Computed values

When CaZrN2 (No. 141) is calculated with r²SCAN, the crystallographic density D_x is 5.03 g/cm3, the energy above the lowest-energy combination of other phases is 91 meV atom⁻¹ and the cohesion energy is 6.01 eV atom⁻¹.
When a (0001)-oriented surface of La3N2 (No. 164) is calculated with r2SCAN+rVV10, the surface energy per unit area is 0.73 J/m^2.
We ran r2SCAN+rVV10 on SrAg5In7 (No. 44) and found that its crystallographic density D_x is 8.39 g/cm3, its energy above the lowest-energy combination of other phases is 7 meV atom⁻¹, its cohesion energy is 2.99 eV atom⁻¹ and its DOS(E_F) is 0.29 per eV per atom.
When a (01-12)-oriented surface of Pd12Cu6Ga (No. 148) is calculated with r²SCAN, the surface energy per unit area is 1.67 J/m^2.